Simulation summary

DFT (PBEsol) predicts that Na3CuHg2Ge2S8 (space group C2, No. 5) has a formation energy per atom of -0.54 eV/atom. hybrid DFT (HSE06) predicts that gold rhodium oxide (AuRhO2) (space group P63/mmc, No. 194) has a theoretical bandgap of 1.73 eV. SG4 predicts that a S substitutional on O (S_O) (3-fold site) in zinc hafnium oxide (Zn2HfO4) (space group C2/m, No. 12) (sublattice concentration 1/20) has a theoretical largest energy gap near the Fermi level of 2.587 eV and a theoretical energy of the lowest unoccupied state relative to the highest occupied state of 2.587 eV. hybrid DFT (HSE06) predicts that Cu2CdGeSe2Te2 (space group P1) has a theoretical bandgap of 0.85 eV.